HISS predicts that V_O near the Al₂O₃/Ge(001) interface (lower Ge(001)/a-Al₂O₃ interface (interface 2), 6.0 Å into the a-Al₂O₃, site bonded to 3 Al) (remark: one site in one model; one charge is only metastable; not converged with the cell's size; the same calculation in HSE06 missed its lab check) has an energy of the +1/0 charge transition level above the valence-band maximum of germanium of 1.87 eV.

HISS predicts that a single Ge vacancy in the near-interface region of HfO₂ on (001)-oriented Ge (Ge side of interface 1 (upper Ge(001) face adjoining HfO₂), depth 7.5 Å, site with 4 Ge neighbors) (remark: one site in one model; not converged with the cell's size; the same calculation in HSE06 missed its lab check) has an energy of the -1/-2 charge transition level above the valence-band maximum of germanium of 0.53 eV and an energy of the -2/-3 charge transition level above the valence-band maximum of germanium of 0.88 eV.

HISS predicts that a single Ge vacancy in the near-interface region of SiO₂ on (001)-oriented Ge (0.8 Å into the Ge from interface 1, at a site bonded to 2 Ge + 2 O) (remark: one site in one model; one charge is only metastable; includes a wider rearrangement of the stack; not converged with the cell's size; the same calculation in HSE06 missed its lab check) has an energy of the +1/0 charge transition level above the valence-band maximum of germanium of -0.10 eV.

HSE predicts that P_Ge near the GeO₂/Ge(001) interface (d_int = 3.6 Å (in Ge, from interface #1)) (remark: one site in one model; a metastable level; this method missed its lab check) has an energy of the +1/0 charge transition level above the valence-band maximum of germanium of 0.61 eV and an energy of the 0/-1 charge transition level above the valence-band maximum of germanium of 0.47 eV.